DFT results

At the harmonic transition-state theory on r2SCAN+rVV10//rev-vdW-DF2 level, the reaction CH3C(O)NCH2* + O* → CH3C(O)NCH* + OH* on Ru(10-15) (remark: the same calculation in rev-vdW-DF2 missed its lab check on barriers) shows a 200 °C forward rate constant per site at unit coverages, log10(k/s⁻¹) of -3.2, a 300 °C forward rate constant per site at unit coverages, log10(k/s⁻¹) of -0.5, a 400 °C forward rate constant per site at unit coverages, log10(k/s⁻¹) of 1.5 and a 300 °C reverse rate constant per site at unit coverages, log10(k/s⁻¹) of 3.0.
According to harmonic transition-state theory on optB88-vdW//rev-vdW-DF2, MoO2Br2* dissociation to MoOBr2* + O* on Si/Mo(110) with 10.7 Si atoms/nm² (simulation cell of 1.12 nm² in the surface plane) (remark: the same calculation in rev-vdW-DF2 missed its lab check on clean surfaces' barriers; an adsorbed state may be short-lived; the barrier may be far too high, as the path may not begin at the reactant's lowest pose; only an estimate, as no saddle converged; may be too fast, as any rise to the separated fragments isn't counted) has a log10 of the forward rate constant in s⁻¹ at 200 °C of 3.6, a log10 of the forward rate constant in s⁻¹ at 300 °C of 5.1 and a log10 of the forward rate constant in s⁻¹ at 400 °C of 6.2.
According to harmonic transition-state theory on r2SCAN+rVV10//rev-vdW-DF2, H loss from cyclo[C(CCH3)CCHCHCH]* to the surface, giving cyclo[C(CCH3)CCCHCH]* + H*, on Ni/Si-terminated NiSi(111) (remark: the same calculation in rev-vdW-DF2 missed its lab check on barriers) has a log10 of the forward rate constant in s⁻¹ at 200 °C of 6.9, a log10 of the forward rate constant in s⁻¹ at 300 °C of 7.9, a log10 of the forward rate constant in s⁻¹ at 400 °C of 8.7 and a 300 °C reverse rate constant per site at unit coverages, log10(k/s⁻¹) of 1.3.
At the harmonic transition-state theory on rev-vdW-DF2 level, the splitting of adsorbed SiH3N(CH3)2 into adsorbed SiH2N(CH3)2 and one hydrogen adatom on the silicon-terminated (10-11) plane of hexagonal MoSi2 (remark: this method missed its lab check on barriers) shows a log10 of the forward rate constant in s⁻¹ at 200 °C of 6.1, a log10 of the forward rate constant in s⁻¹ at 300 °C of 7.0, a log10 of the forward rate constant in s⁻¹ at 400 °C of 7.6 and a log10 γ at 300 °C, γ = reaction probability per gas-surface collision of -4.9.
According to harmonic transition-state theory on optB88-vdW//rev-vdW-DF2, the reaction Ti(C2H5)CpCl2* → TiCpCl2* + C2H5* on Al-terminated Al3Ti(110) (remark: the same calculation in rev-vdW-DF2 missed its lab check on barriers; a bond is so stretched that an adsorbate may be little more than its pieces; the barrier may be far too high, as the path may not begin at the reactant's lowest pose) has a log10 of the forward rate constant in s⁻¹ at 200 °C of 3.4, a log10 of the forward rate constant in s⁻¹ at 300 °C of 5.1 and a log10 of the forward rate constant in s⁻¹ at 400 °C of 6.2.
According to harmonic transition-state theory on RPBE//rev-vdW-DF2, the reaction MoH2Cp2* → MoHCp2* + H* on Mo/N-terminated β-Mo2N(001) (remark: it probably has a faster way to split) has a log10 of the forward rate constant in s⁻¹ at 200 °C of 8.3, a log10 of the forward rate constant in s⁻¹ at 300 °C of 9.2, a log10 of the forward rate constant in s⁻¹ at 400 °C of 9.8, a 300 °C reverse rate constant per site at unit coverages, log10(k/s⁻¹) of 10.9 and a log10 γ at 300 °C, γ = reaction probability per gas-surface collision of 0.0.
At the harmonic transition-state theory on rev-vdW-DF2 level, loss of one Cl atom from adsorbed SiH2Cl2 to the surface, forming SiH2Cl* and Cl*, on Si-terminated WSi2(112) in the tetragonal phase (remark: this method missed its lab check on barriers) shows a log10 of the forward rate constant in s⁻¹ at 200 °C of 7.0, a log10 of the forward rate constant in s⁻¹ at 300 °C of 7.9, a log10 of the forward rate constant in s⁻¹ at 400 °C of 8.5, a 300 °C reverse rate constant per site at unit coverages, log10(k/s⁻¹) of -3.0 and a log10 γ at 300 °C, γ = reaction probability per gas-surface collision of -4.8.
At the harmonic transition-state theory on optB88-vdW//rev-vdW-DF2 level, the dissociation step *TiH(NH2)F → *TiHF + *NH2 on the (100) facet of TiN terminated by both N and Ti (remark: the same calculation in rev-vdW-DF2 missed its lab check on barriers) shows a log10 of the forward rate constant in s⁻¹ at 200 °C of -3.7, a log10 of the forward rate constant in s⁻¹ at 300 °C of -0.9, a log10 of the forward rate constant in s⁻¹ at 400 °C of 1.1 and a 300 °C reverse rate constant per site at unit coverages, log10(k/s⁻¹) of 10.4.
According to harmonic transition-state theory on rev-vdW-DF2, the reaction of adsorbed cyclo[CCHCHCHCHCH] with adsorbed O to adsorbed cyclo[CCCHCHCHCH] and OH on Ir(211) (remark: this method missed its lab check on barriers) has a 200 °C forward rate constant per site at unit coverages, log10(k/s⁻¹) of -2.4, a 300 °C forward rate constant per site at unit coverages, log10(k/s⁻¹) of 0.3, a 400 °C forward rate constant per site at unit coverages, log10(k/s⁻¹) of 2.3 and a 300 °C reverse rate constant per site at unit coverages, log10(k/s⁻¹) of 2.9.
At the harmonic transition-state theory on RPBE//rev-vdW-DF2 level, the reaction Rh(EtCp)* → Rh* + (EtCp)* on Rh(211) (remark: an earlier saddle may be higher) shows a log10 of the forward rate constant in s⁻¹ at 200 °C of 5.7, a log10 of the forward rate constant in s⁻¹ at 300 °C of 6.9, a log10 of the forward rate constant in s⁻¹ at 400 °C of 7.8 and a 300 °C reverse rate constant per site at unit coverages, log10(k/s⁻¹) of 7.9.
According to harmonic transition-state theory on rev-vdW-DF2, the elementary step Ni(CH2CHCH2)2* + * → Ni(CH2CHCH2)* + CH2CHCH2* on Ni(111) (remark: this method missed its lab check on barriers; close to its periodic image, so may depend on the cell's size; it probably has a faster way to split; DFT didn't follow the whole path) has a log10 of the forward rate constant in s⁻¹ at 200 °C of 9.3, a log10 of the forward rate constant in s⁻¹ at 300 °C of 10.0, a log10 of the forward rate constant in s⁻¹ at 400 °C of 10.5, a 300 °C reverse rate constant per site at unit coverages, log10(k/s⁻¹) of 7.5 and a log10 γ at 300 °C, γ = reaction probability per gas-surface collision of 0.0.
According to harmonic transition-state theory on optB88-vdW//rev-vdW-DF2, SiF_ads → F_ads + Si_ads on the (110) surface of tungsten (remark: the same calculation in rev-vdW-DF2 missed its lab check on barriers) has a log10 of the forward rate constant in s⁻¹ at 200 °C of 2.7, a log10 of the forward rate constant in s⁻¹ at 300 °C of 4.4, a log10 of the forward rate constant in s⁻¹ at 400 °C of 5.6 and a 300 °C reverse rate constant per site at unit coverages, log10(k/s⁻¹) of 6.9.